Crystal & Symmetry & Method & Result \\
\hline
KBaTa2O6 & P4/mmm & r2SCAN & density 7.96 g/cc; cohesive energy 6.65 eV/atom; electronic density of states at the Fermi level N(E$_F$) 0.181 per eV per atom \\
monoclinic ZrLu$_2$S$_4$ & #10 & r2SCAN & density 6.40 g/cc; energy relative to competing phases 88 meV/atom; cohesive energy 5.84 eV/atom; electronic density of states at the Fermi level N(E$_F$) 0.31 per eV per atom \\
tetragonal NiCs$_2$O$_2$ & #139 & r2SCAN & density 4.50 g/cc; energy relative to competing phases -52 meV/atom; cohesive energy 3.64 eV/atom \\
cubic TlCa$_3$N & #221 & r2SCAN & density 4.73 g/cc; cohesive energy 3.39 eV/atom; electronic density of states at the Fermi level N(E$_F$) 0.55 per eV per atom \\
Nb6Co16Si7 & Fm-3m & r2SCAN & density 8.10 g/cc; energy relative to competing phases -6 meV/atom; cohesive energy 5.53 eV/atom; electronic density of states at the Fermi level N(E$_F$) 0.63 per eV per atom \\
tetragonal CoMn$_2$P$_2$ & #115 & r2SCAN & density 5.70 g/cc; energy relative to competing phases 52 meV/atom; cohesive energy 4.15 eV/atom; electronic density of states at the Fermi level N(E$_F$) 0.33 per eV per atom \\
trigonal TcMnBr$_6$ & #149 & r2SCAN+U+rVV10 & density 4.60 g/cc; energy relative to competing phases -15 meV/atom \\
tetragonal Zn$_4$CsSb$_3$ & #123 & r2SCAN+rVV10 & density 5.79 g/cc; cohesive energy 2.21 eV/atom; electronic density of states at the Fermi level N(E$_F$) 0.13 per eV per atom \\